First-principles data

Within hybrid DFT (HSE06), AgAu₂In₂Pt [R3m] (under 4.5 GPa) is found to have an electronic DOS in a window of about ±0.2 eV centered on the Fermi energy of 0.306 states/eV per atom.

Within DFT-PBEsol, BaLaMn2S5 [P4/mmm] (+1.5% biaxial strain in the (001) plane, other dimensions held) is found to have an electronic DOS in a window of about ±0.2 eV centered on the Fermi energy of 0.291 states/eV per atom, a near-EF spin polarization of 13.68 %, a highest spin magnetic moment among all atomic sites of 3.797 μB, a magnetocrystalline anisotropy K per atom (K > 0 for an easy axis) of 0.014 meV per atom, a uniaxial magnetocrystalline anisotropy constant Ku (positive for easy axis) of 0.102 MJ/m³ and an orbital moment m_orb of the most strongly magnetic element of 0.001 μB.

Ir2HgGa [Fm-3m] was studied in DFT-PBEsol, where its electronic DOS in a window of about ±0.2 eV centered on the Fermi energy equals 0.342 states/eV per atom, its average Fermi velocity equals 6.881 10⁵ m/s, its c11 equals 273.8 GPa, its c12 equals 202.2 GPa and its c44 equals 17.30 GPa.

CGeSi [Ima2] (under 3 GPa) was studied in r²SCAN+D3(BJ), where its electronic DOS in a window of about ±0.2 eV centered on the Fermi energy equals 0.353 states/eV per atom.

Within r²SCAN+rVV10, OSc₆Sn₂ [P3̄m1] is found to have an electronic DOS in a window of about ±0.2 eV centered on the Fermi energy of 1.167 states/eV per atom.

Within DFT (r2SCAN), Ta₇Ti [P4/mmm] (constrained to the TiW₇ lattice) is found to have an electronic DOS in a window of about ±0.2 eV centered on the Fermi energy of 1.315 states/eV per atom.

CuGaMg₄ [I422] (under 2 GPa) was studied in DFT (r2SCAN), where its electronic DOS in a window of about ±0.2 eV centered on the Fermi energy equals 0.336 states/eV per atom.

ordered Sn₀.₅Ge₀.₁₂₅Si₀.₃₇₅ [Cm] was studied in LAK, where its electronic DOS in a window of about ±0.2 eV centered on the Fermi energy equals 0.016 states/eV per atom.

Within HSE12s, Mg₅Sr [P6/mmm] is found to have an electronic DOS in a window of about ±0.2 eV centered on the Fermi energy of 0.545 states/eV per atom.

Within DFT-PBEsol, Al₃Fe₂Pt [P4/mmm] (ε = +2% along [100], all other strain components zero) is found to have an electronic DOS in a window of about ±0.2 eV centered on the Fermi energy of 0.727 states/eV per atom, a near-EF spin polarization of -46.24 %, a highest spin magnetic moment among all atomic sites of 0.311 μB, a strain energy of 3.666 meV per atom and a σ (uniaxial, tension positive) of 4.653 GPa.

Cd2SeTe [P4/nmm] (+1.5% uniaxial strain along [100]) was studied in LAK, where its electronic DOS in a window of about ±0.2 eV centered on the Fermi energy equals 0.160 states/eV per atom.

Sc4SbTeSeS [P2/m] was studied in DFT (LDA), where its electronic DOS in a window of about ±0.2 eV centered on the Fermi energy equals 0.510 states/eV per atom.

Within DFT-PBEsol, La₄PSe₃ [I4/mmm] (under biaxial strain of +2.25% in the (001) plane, other dimensions fixed) is found to have an electronic DOS in a window of about ±0.2 eV centered on the Fermi energy of 0.527 states/eV per atom, a strain energy of 17.00 meV per atom and a mean biaxial stress (tension positive) of 4.150 GPa.

Within WC, C₂Fe₂La [I4/mmm] is found to have an electronic DOS in a window of about ±0.2 eV centered on the Fermi energy of 0.677 states/eV per atom.

Within DFT (LDA), Al₄NiRh₂ [R3̄m] (under biaxial strain of -4.5% in the (0001) plane, other dimensions fixed) is found to have an electronic DOS in a window of about ±0.2 eV centered on the Fermi energy of 0.246 states/eV per atom.

Within DFT-PBEsol, AlPd₂Pt [Fmmm] (+2% [100] uniaxial strain) is found to have an electronic DOS in a window of about ±0.2 eV centered on the Fermi energy of 0.533 states/eV per atom, a strain energy of 0.451 meV per atom and a σ (uniaxial, tension positive) of 0.814 GPa.

AgAuSc [P4/mmm] was studied in optB88-vdW, where its electronic DOS in a window of about ±0.2 eV centered on the Fermi energy equals 0.402 states/eV per atom.

Within DFT (r2SCAN), Pb2SeS [P-4m2] (on the lattice of Hg2SeS) is found to have an electronic DOS in a window of about ±0.2 eV centered on the Fermi energy of 0.190 states/eV per atom and an average Fermi velocity of 4.171 10⁵ m/s.

HfNb2Mo [Immm] was studied in DFT-PBEsol, where its electronic DOS in a window of about ±0.2 eV centered on the Fermi energy equals 1.091 states/eV per atom and its average Fermi velocity equals 4.240 10⁵ m/s.

Within SCAN, GeSe [P6₃/mmc] ((101̄0) in-plane biaxial strain of -1.2%) is found to have an electronic DOS in a window of about ±0.2 eV centered on the Fermi energy of 0.159 states/eV per atom and an average Fermi velocity of 4.211 10⁵ m/s.

Within DFT (r2SCAN), Nb6MoPd [Cmmm] (at 6 GPa) is found to have an electronic DOS in a window of about ±0.2 eV centered on the Fermi energy of 0.722 states/eV per atom.

AsSb₅ [Cm] was studied in r²SCAN+D3(BJ), where its electronic DOS in a window of about ±0.2 eV centered on the Fermi energy equals 0.050 states/eV per atom.

SeSn₂Te₂ [Cmc2₁] (ε = -2.25% along [100], all other strain components zero) was studied in DFT (r2SCAN), where its electronic DOS in a window of about ±0.2 eV centered on the Fermi energy equals 0.435 states/eV per atom.

Within DFT (r2SCAN), Al₃Cu₃Ru₄ [Cm] (under biaxial strain of +1.6% in the (001) plane, other dimensions fixed) is found to have an electronic DOS in a window of about ±0.2 eV centered on the Fermi energy of 0.868 states/eV per atom, a strain energy of 7.813 meV per atom and a mean biaxial stress (tension positive) of 5.962 GPa.

Within AM05, Co₂PtV [P4/mmm] is found to have an electronic DOS in a window of about ±0.2 eV centered on the Fermi energy of 0.719 states/eV per atom, an average Fermi velocity of 2.688 10⁵ m/s, a near-EF spin polarization of -9.40 % and a highest spin magnetic moment among all atomic sites of 0.448 μB.

Within WC, BiCrNi₆ [P4/mmm] is found to have an electronic DOS in a window of about ±0.2 eV centered on the Fermi energy of 1.099 states/eV per atom, a near-EF spin polarization of 52.87 % and a highest spin magnetic moment among all atomic sites of 2.267 μB.

Within mBEEF, C₄MoSi₂Ta [P3m1] is found to have an electronic DOS in a window of about ±0.2 eV centered on the Fermi energy of 0.390 states/eV per atom.

Within MS-B86bl, Zr4VC3N2 [R-3m] is found to have an electronic DOS in a window of about ±0.2 eV centered on the Fermi energy of 0.246 states/eV per atom.

2H-NbS₂ [P6₃/mmc] ((0001) in-plane biaxial strain of +1.5%) was studied in rev-vdW-DF2, where its electronic DOS in a window of about ±0.2 eV centered on the Fermi energy equals 0.959 states/eV per atom, its strain energy equals 5.833 meV per atom and its mean biaxial stress (tension positive) equals 3.389 GPa.

Within DFT (LDA), CMoNTi [P4/mmm] is found to have an electronic DOS in a window of about ±0.2 eV centered on the Fermi energy of 0.493 states/eV per atom and an average Fermi velocity of 6.276 10⁵ m/s.

Within HSE06+D3(BJ), Te3Se4 [C2/m] (at 4.5 GPa) is found to have an electronic DOS in a window of about ±0.2 eV centered on the Fermi energy of 0.098 states/eV per atom.

Within DFT-PBEsol, HfZr3CN2 [Imm2] is found to have an electronic DOS in a window of about ±0.2 eV centered on the Fermi energy of 0.595 states/eV per atom.